DFT results

B2 YAg(110) with a tetragonal MoO2(101) overlayer was studied in r2SCAN+rVV10, where its work of interfacial separation equals 2.87 J/m² and its shortest nearest-neighbour distance across the interface equals 2.12 Å.
V(110)/HfO2(101) (tetragonal zirconia type) was studied in r2SCAN+rVV10 with HSE06 band edges, where its n-type Schottky barrier height equals 1.99 eV.
rhombohedral GaF3(01-12) with a hexagonal LiO(0001) overlayer was studied in r2SCAN+rVV10, where its work of interfacial separation equals 0.54 J/m², its shortest nearest-neighbour distance across the interface equals 1.79 Å and its interface dipole equals -2.80 eV.
Within HSE06+SOC, AlAs0.375P0.625/Al0.4375Ga0.5625P on AlP(001) is found to have a conduction-band edge of Al0.4375Ga0.5625P above that of AlAs0.375P0.625 of 0.293 eV, a valence-band edge of AlAs0.375P0.625 above that of Al0.4375Ga0.5625P of -0.040 eV, a theoretical band gap E_g of AlAs0.375P0.625 of 1.952 eV and a theoretical band gap E_g of Al0.4375Ga0.5625P of 2.205 eV.